Computed values

When a surface Ru atom (bonded to 9 Ru, and to C and Ni of the adsorbate; 0.1 Å above the adsorbate-free surface's top heavy atom; one of 2 alike) beside the adsorbed product of the step Ni(CO)4 → Ni(CO)3* + CO* on pristine Ru(0001) (coverage 0.99 per nm²) is calculated with PBEsol ΔSCF on r2SCAN+rVV10 geometries (remark: its lab check passed, but had no case like this; the product may have lower forms), the binding energy of the Ru 3d5/2 photoemission line (zero at the Fermi level, calibrated using one measured line) is 279.90 eV and the Ru 3d5/2 binding energy shift relative to the substrate peak is -0.10 eV.
When an F atom (bonded to Si) of intact adsorbed SiF4 on clean amorphous InGaZnO4 surface (coverage 0.86 per nm²) is calculated with PBEsol ΔSCF on r2SCAN+rVV10 geometries (remark: its lab check passed, but had no case like this; one small patch, and a learned potential made the glass), the F 1s core-level binding energy (CLBE, from the surface's pre-adsorption vacuum level, aligned to one measured peak) is 690.89 eV.
We ran r2SCAN on w-Ga0.75Sc0.25N:La with La at 4.17% of cation sites (stress-free, one quasi-random Ga34Sc12La2N48 cell, uniform polarization reversal through the layered hexagonal structure) (remark: not checked against measurements) and found that its activation barrier for ferroelectric switching is 276.9 meV per formula unit, its energy offset of the reversed-polarization state from the starting state, without dopant migration is 6.9 meV per formula unit and its P_s = ΔP/2 along the c axis is 117.1 μC/cm².
We ran transition-state theory on r2SCAN+rVV10 on the reaction RuO4 → RuO4* (in which the surface's Si-N bond parts) at a full inhibitor layer of 2,2,6,6-tetramethyl-3,5-heptanedione (enol) (bound by Hthd + NH2* → C11H19O2* + NH3; 1.7 per nm²) on amorphous Si3N4 with 4.3 NH2 and 4.3 NH per nm² (1.16 nm² cell, gas at 10 Pa) (remark: not checked against measurements; a structure isn't fully relaxed; from a constrained structure, not a true saddle; its edge-sharing tetrahedra may be unusually reactive; its electronic state is in doubt; one patch of a glass that a learned potential made; other bonds change too; the slab has a lower form; with estimated vibrations) and found that its log10 of the pre-exponential factor for the reaction from the adsorbed state in s⁻¹ at 250 °C is 12.3 and its log10 k_fwd (k_fwd in s⁻¹, adsorbed reactant) at 250 °C is -21.8.
When gaseous Hf(OSiH2OSiH2OH)(MeCp)2(CH3) is calculated with ωB97X-D3(BJ), the dipole moment is 3.77 D.
When a B atom (bonded to 4 H and B; one of 2 alike) of gaseous diborane (B2H6) (isolated molecule) is calculated with r2SCAN+rVV10, the minimum bond distance r_min(B–H) is 1.19 Å, the longest B–H bond is 1.31 Å and the interatomic distance between bonded B atoms is 1.75 Å.
When gaseous InHEt (name: ethylhydridoindium) is calculated with binary-encounter-Bethe (BEB) theory on Hartree-Fock orbitals with an ωB97M-V threshold (remark: not checked against measurements), the total ionization cross section at an incident electron energy of 50 eV is 10.2 Å², the total ionization cross section at an incident electron energy of 70 eV is 10.6 Å², the total ionization cross section at an incident electron energy of 100 eV is 10.2 Å², the total ionization cross section at an incident electron energy of 200 eV is 8.08 Å², the total ionization cross section at an incident electron energy of 500 eV is 4.83 Å² and the total ionization cross section at an incident electron energy of 1000 eV is 2.97 Å².
We ran LAK on r2SCAN geometries on an In atom (bonded to 6 O at 2.07 to 2.35 Å) in amorphous In-Ga-Zn oxide (In:Ga:Zn = 4:1:1) (defect-free, quenched sample 4) (remark: such values missed their lab check, which had only other elements; a learned potential made the glass; the sign means little, as η is near 1) and found that its C_Q(¹¹⁵In) is 236 MHz.
When the etch step *Hf + *OH + HF(g) → *Hf-F + H2O(g) (HF turning OH into H2O) on aminated m-HfO2(001) with 3.8 bridging NH2 and 3.8 bridging OH per nm² (1.06 nm² cell) is calculated with rev-vdW-DF2//r2SCAN+rVV10 (remark: not checked against measurements; other bonds change too; the surface is metastable, as it has a lower form), the activation energy of the reverse reaction, measured from the adsorbed products is 0.25 eV and the max_(i<j) (E_j − E_i) along the reaction path, including desorption is 0.27 eV.
We ran LAK on r2SCAN geometries on a Ga atom (bonded to 4 O; 3.35 Å from the defect) at an O vacancy holding two H (charge 0; as two H on metals; the missing O was bonded to 2 In and 2 Zn; nearest metals Zn at 1.8 Å, In at 2.2 Å, In at 2.4 Å, Zn at 3.0 Å and Ga at 3.4 Å) in amorphous In-Ga-Zn-O (In:Ga:Zn = 1:1:2) (remark: such values missed their lab check; a learned potential made the glass) and found that its ⁷¹Ga QCC (C_Q) is 16.1 MHz.
When the band of the C-C stretch of CH3 bonded to C (mixed with the wag of CH2 bonded to C and Si; one mode per cell) at the reacting site after the step O-H* + Si(nPr)(OMe)3 → O-Si(nPr)(OMe)2* + MeOH on amorphous SiO2 with 4.1 OH per nm² (1.5 nm² cell) is calculated with rev-vdW-DF2 (remark: not checked against measurements; one small patch, and a learned potential made the glass; the product may have lower forms), the per-cell infrared absorption intensity for light polarized normal to the surface is 0.2 km/mol.
We ran HSE06 on Ce-doped o-HfO2 (Pca2₁) at 12.5% of the cation sites, with the dopants layered in successive adjacent cation planes perpendicular to b (stress-free, Hf28Ce4O64 cell) and found that its mean static relative permittivity at constant strain is 24.0, its ε_11^S (static, a = long axis) is 20.3, its clamped static relative permittivity along b is 25.0 and its ε_c at fixed strain (static, polar axis) is 26.5.